{"compound": "Ga5P4As", "space_group": "Cm", "system": "(010) surface, 7.9 Å film", "method": "rev-vdW-DF2", "conduction band minimum below the vacuum level [eV]": 4.11}
{"compound": "InGaZnO4", "space_group": "R3m", "system": "Cd substituting for Ga, 1 in 4", "method": "GGA-PBEsol", "substitution energy E_sub [eV]": 3.94}
{"compound": "VSnS₄ (vanadium tin sulfide)", "space_group": "C2/m", "system": "2D slab, 2 ML", "method": "r2SCAN+rVV10", "net magnetic moment μ [μB per atom]": 0.17}
{"compound": "B2NP", "space_group": "R3m", "system": "(11-20) surface, 5.8 Å film", "method": "PET-OMAD-S (machine-learned potential)", "surface energy [J m-2]": 0.38}
{"compound": "intermetallic NiCuAl₂", "space_group": "P4/mmm", "system": "(110) slab, film thickness 4.1 Å", "method": "GGA-PBE", "remark": "doubtful: it includes the strain energy of another functional's geometry", "surface energy [J m-2]": 1.24}
{"compound": "Ge7Sn2Si", "space_group": "Imm2", "method": "PET-OMat-S (machine-learned potential)", "average volume per atom [Å3/atom]": 25.9}
{"compound": "stishovite (SiO2)", "space_group": "P42/mnm", "system": "(001) surface, 6.7 Å film", "method": "GGA-PBE", "remark": "doubtful: it includes the strain energy of another functional's geometry", "surface energy [J m-2]": 2.64, "experiment": "SiO2 (phase not stated): mean surface energy 0.2577 J/m² (powder, filler surface in air, sum of dispersion and polar components, gravimetric wetting measurement)"}
{"compound": "ilmenite-type LiO₃Ta", "space_group": "R-3", "system": "(11-20) slab, film thickness 10.5 Å", "method": "HSE06@PBE", "conduction band minimum below the vacuum level [eV]": 2.35}
{"compound": "BiSbTe3", "space_group": "R3m", "system": "sheet, 1 layer", "method": "r2SCAN+D3(BJ)", "remark": "doubtful", "conduction band minimum below the vacuum level [eV]": 4.29}
{"compound": "Ni₃Ga₂Sb₂ (nickel gallium antimonide)", "space_group": "C2/m", "system": "(001) slab, film thickness 10.3 Å", "method": "GGA-PBE", "surface energy [J m-2]": 0.57}
{"compound": "CdSn₅O₆ (cadmium tin oxide)", "space_group": "Pmm2", "system": "bismuth substituting for tin (site 2 of 3), 1 out of 10", "method": "PBE+D3", "substitution energy E_sub [eV]": 1.03}
{"compound": "HfTi₆N₇ (hafnium titanium nitride)", "space_group": "P-1", "method": "r²SCAN", "D(E) averaged from about 0.4 eV below to about 0.4 eV above EF [states/eV per atom]": 0.402}
{"compound": "Co2Pt3Ni", "space_group": "C2/m", "method": "GGA-PBEsol", "average volume per atom [Å3/atom]": 13.0}
{"compound": "Hf5ZrN6", "space_group": "P-3m1", "system": "neutral Hf vacancy (site 1 of 3), 36-atom cell", "method": "GGA-PBE", "D(E) averaged from about 0.4 eV below to about 0.4 eV above EF [states/eV per atom]": 0.274}
{"compound": "CHf₂N₇Ti₆", "space_group": "I4/mmm", "system": "neutral missing nitrogen atom (site 2 of 3), cell size N_atoms = 32", "method": "GGA-PBEsol", "D(E) averaged from about 0.4 eV below to about 0.4 eV above EF [states/eV per atom]": 0.379}
{"compound": "orthorhombic GeNi", "space_group": "Pnma", "system": "(100) slab, film thickness 10.6 Å", "method": "WC", "electron work function [eV]": 4.69}
{"compound": "Sr₂CaMgF₈ (strontium calcium magnesium fluoride)", "space_group": "I4/mmm", "method": "DFT-LDA", "remark": "doubtful: the cell and its end members may not have kept one structure", "SrCaF₄–SrMgF₄ mixing energy (P4/mmm endmembers as reference) [meV/atom]": 2.778}
{"compound": "BeCdZnSe3", "space_group": "P3m1", "method": "r²SCAN", "a-axis lattice constant [Å]": 3.979, "c [Å]": 9.960, "D_calc [g cm⁻³]": 5.151, "average nearest-neighbor distance [Å]": 2.375, "closest atom–atom distance [Å]": 2.211}
{"compound": "ThCo₂Si₂ (thorium cobalt silicide)", "space_group": "I4/mmm", "system": "gallium substituting for silicon, 1 out of 10", "method": "GGA-PBEsol", "a-axis lattice constant [Å]": 3.997, "c [Å]": 9.602, "average distance from the impurity site to the 5 nearest atoms [Å]": 2.417, "relative change in volume per atom [%]": 0.646}
{"compound": "As₂Ga₃P", "space_group": "P3m1", "system": "(11-20) slab, film thickness 5.9 Å", "method": "r2SCAN+D3(BJ)", "theoretical smallest direct gap [eV]": 0.852}
{"compound": "Ge₂Si₂TiZr", "space_group": "C2", "method": "GGA-PBEsol", "D(E) averaged from about 0.2 eV below to about 0.2 eV above EF [states/eV per atom]": 0.349}
{"compound": "K₂S₃ (potassium sulfide)", "space_group": "Cmc2₁", "system": "(100) slab, film thickness 14.3 Å", "method": "SevenNet-l3i5 (machine-learned potential)", "surface energy [J m-2]": 0.19}
{"compound": "MgNi₄S₆ (magnesium nickel sulfide)", "space_group": "R-3", "system": "(0001) slab, film thickness 5.3 Å", "method": "GGA-PBEsol", "D(E) averaged from about 0.2 eV below to about 0.2 eV above EF [states/eV per atom]": 0.885, "spin polarization near the Fermi level [%]": -38.64, "maximum local spin moment [Bohr magnetons]": 0.489}
{"compound": "B31 GeRh", "system": "(001) slab, film thickness 9.7 Å", "method": "PET-OMat-S (machine-learned potential)", "surface energy [J m-2]": 1.38}